Computed values

optB86b-vdW run on 1T-NbTe2 (P-3m1, trigonal), +3% (0001) biaxial strain finished: frequency of the lowest Γ-point optical mode (negative values denote imaginary frequencies) = 108.2 1/cm
MACE-MPA-0 (machine-learned potential) run on B20 CoSi (P2_13, cubic), +1.2% (001) biaxial strain finished: frequency of the lowest Γ-point optical mode (negative values denote imaginary frequencies) = 163.2 1/cm
MACE-MPA-0 (machine-learned potential) run on AuInO2 (R-3m, rhombohedral) finished: frequency of the lowest Γ-point optical mode (negative values denote imaginary frequencies) = 84.86 1/cm
PET-OMat-S (machine-learned potential) run on GeSc2SeTe3 (Imm2) finished: frequency of the lowest Γ-point optical mode (negative values denote imaginary frequencies) = -60.47 1/cm
MACE-MPA-0 (machine-learned potential) run on Rb2PbO3 (Cmcm, orthorhombic) finished: frequency of the lowest Γ-point optical mode (negative values denote imaginary frequencies) = -46.57 1/cm
PET-OMAD-S (machine-learned potential) run on TaWMoP3 (P3m1, trigonal) finished: frequency of the lowest Γ-point optical mode (negative values denote imaginary frequencies) = 121.3 1/cm
PBE run on ordered YSc1.5Ga0.5N3 (C2/m, monoclinic) finished: frequency of the lowest Γ-point optical mode (negative values denote imaginary frequencies) = -64.27 1/cm, ε∞ (isotropic average) = 10.32
PBEsol run on Na3InF6 (Fm-3m, cubic), at 20 GPa finished: frequency of the lowest Γ-point optical mode (negative values denote imaginary frequencies) = -205.8 1/cm
PET-MAD-S 1.6 (machine-learned potential) run on antifluorite K2SnCl6 finished: frequency of the lowest Γ-point optical mode (negative values denote imaginary frequencies) = -43.21 1/cm
PBE run on CoNiSi4 (P4/mmm, tetragonal), -2% uniaxial deformation along [001] finished: frequency of the lowest Γ-point optical mode (negative values denote imaginary frequencies) = 167.5 1/cm
rVV10 run on ordered W0.5Mo0.5SeTe (P-6m2, hexagonal) finished: frequency of the lowest Γ-point optical mode (negative values denote imaginary frequencies) = 21.59 1/cm
SevenNet-0 (machine-learned potential) run on cubic perovskite YAlO3 (Pm-3m) finished: frequency of the lowest Γ-point optical mode (negative values denote imaginary frequencies) = -92.48 1/cm
vdW-DF-cx run on diamond (C), +1.2% (001) biaxial strain finished: frequency of the lowest Γ-point optical mode (negative values denote imaginary frequencies) = 1268 1/cm
PET-OMat-S+D3(BJ) (machine-learned potential) run on ordered AlSe0.25S0.75 (P3m1, trigonal) finished: frequency of the lowest Γ-point optical mode (negative values denote imaginary frequencies) = -33.43 1/cm
PBEsol run on Cu2WS4, sheet, +4% uniaxial strain in its plane, at right angles to a shortest lattice vector finished: frequency of the lowest Γ-point optical mode (negative values denote imaginary frequencies) = 95.34 1/cm
PET-MAD-S 1.6 (machine-learned potential) run on ordered In0.5Ga0.5P0.5Sb0.5 (P3m1, trigonal), +2% (0001) biaxial strain finished: frequency of the lowest Γ-point optical mode (negative values denote imaginary frequencies) = 48.33 1/cm